Crystal, System, Method, Remark, Result
OH-terminated α-cristobalite SiO2(101) with 4.9 OH nm⁻² as single silanols, "reaction O-H* + InCl3 → O-InCl2* + HCl (first ligand exchange), calculated in a cell of 1.63 square nanometers", HSE06-D3(BJ)//r2SCAN+rVV10 with a ωB97M-V cluster correction, not checked against measurements, adsorption energy prior to reaction (negative values indicate binding) -1.41 eV; E(separated products) − E(separated reactants) -0.35 eV; E(adsorbed products before desorption) − E(separated reactants) -0.73 eV; energy change on desorption of the product molecule (adsorbed → gas) 0.39 eV
hydrogen-passivated silicon (001) 2×1 surface having SB steps with rebonded edge atoms, "reaction Si3H8(g) + H* → SiH3* + Si2H6(g) (exchange with a surface group; the molecule's Si atom gives one of its own H atoms to the leaving group, and takes the surface's) at a surface Si atom that is rebonded to a step, cell cross-section 4.73 nm² parallel to the surface", r2SCAN+rVV10, not checked against measurements, "adsorption energy prior to reaction, negative for binding -0.45 eV; energy of reaction between isolated reactants and isolated products -0.22 eV; energy of reaction from isolated reactants to adsorbed products, before any product desorbs -0.53 eV; energy needed to release the adsorbed product into the gas phase 0.31 eV"